First-principles data

[r2SCAN+rVV10] EuIn3Zn in No. 107 (remark: the magnetic order is undecided): magnetic moment = 0.00 μB per atom